Simulation summary

Calculations on a neutral Te interstitial in Zn6S3Se2Te (Cm) (36-atom cell, from the pure elements) with mBEEF (remark: doubtful: it includes the strain energy of another functional's geometry) yield a formation energy of 3.24 eV.

With PBEsol, we obtain for a neutral vacant sulfur site (Va_S) (site 2 of 5) in monoclinic Cd6S5Se (Cm) (36 atoms per supercell, pure elements as reference) a formation energy of 2.67 eV.

Calculations on neutral ruthenium on the rhodium site (Ru_Rh) (site 1 of 2) in orthorhombic RuRh3Al4 (Pmmm) (32 atoms per supercell, pure elements as reference) with PET-MAD-S 1.6 (machine-learned potential) yield a formation energy of 0.70 eV.

With PBEsol, we obtain for a neutral vacant hafnium site (Va_Hf) in tetragonal HfFe2Al (P4/mmm) (32 atoms per supercell, pure elements as reference) (remark: doubtful: two programs disagree under PBEsol) a formation energy of 4.15 eV.

Calculations on a neutral vacant gold site (Va_Au) in tetragonal Ta3Au2 (I4/mmm) (Ta-rich case, periodic cell with 25 atoms) with AM05 (remark: doubtful: it includes the strain energy of another functional's geometry) yield a formation energy of 2.15 eV.

Calculations on neutral platinum on the palladium site (Pt_Pd) in orthorhombic FePtPd2Ni4 (Pmmm) (32 atoms per supercell, pure elements as reference) with PBEsol yield a formation energy of -0.36 eV.

With r2SCAN, we obtain for a neutral vacant palladium site (Va_Pd) in tetragonal PtPdCu6 (P4/mmm) (32 atoms per supercell, pure elements as reference) a formation energy of 1.88 eV.

Calculations on a neutral Pt vacancy (9-fold site) in ThPtAl (P31m) (54-atom cell, from the pure elements) with HSE06 (remark: doubtful: it includes the strain energy of another functional's geometry) yield a formation energy of 3.69 eV.